the first intermediate in the aqueous cleavage of the Si-O bond of SiF3-OSiH3 (a cluster model of SiO2) by water (helped by ethylenediamine), 3 further explicit waters, etchant at 1 mol/L, associative path; at this point: adduct
functional: B3LYP-D4/C-PCM
Si–O_LG distance (LG: leaving group): 1.655 Å